Computed values

Crystal, Symmetry, Case, Theory, Remark, Result
Hg2AlBiO6, #146, -, r2SCAN meta-GGA, without LO-TO splitting, highest optical phonon frequency at Γ 597 cm-1
SrCaCdAsSb, Cmc21, -, GGA-PBEsol, doubtful, mean high-frequency relative permittivity 11.77; n∞ (orientational average) 3.431
Ti3MoCuNi, #139, +2% equibiaxial strain in (110), CHGNet 0.3.0 (machine-learned potential), -, atomic volume 14.8 Å³/atom
InAuSb2, #25, -, GGA-PBEsol, "doubtful: the cells may differ in a second way, such as a distortion that only some of them made, so their differences needn't come from the stated change", enthalpy of formation 0.01 eV/atom
Si3Ni2, #139, -, r2SCAN+rVV10, -, calculated band-gap energy 0.00 eV
CrGe4, #229, -, MACE-MPA-0 (machine-learned potential), -, atomic volume 16.7 Å³/atom
Mg2ZnO3, Cc, +2.4% biaxial strain in the (001) plane, rigid-ion Morse (force field), -, atomic volume 12.3 Å³/atom
double half-Heusler Ti2Ni2InSb, -, -, GGA-PBEsol, -, elastic stiffness constant C44 67.59 GPa; ν (Hill average) 0.278; polycrystalline longitudinal sound velocity 5.598 km/s; polycrystalline transverse sound velocity 3.106 km/s; ΘD (elastic) 401.9 K
CaNi3, #166, -, HSE06 hybrid DFT, "doubtful: the cells may be in different spin or electronic states, so their differences needn't come from the stated change", atomic volume 16.5 Å³/atom
MgHf2Ir, #225, -, PET-OMAD-S (machine-learned potential), without LO-TO splitting, highest optical phonon frequency at Γ 302 cm-1
MoWAl, Fmm2, on the lattice of TiWAl, r2SCAN meta-GGA, -, avg. NN distance rNN 2.697 Å; average of the 14 shortest interatomic distances from the Mo site 2.926 Å
YCo2P2, #139, -, r2SCAN meta-GGA, without LO-TO splitting, highest optical phonon frequency at Γ 383 cm-1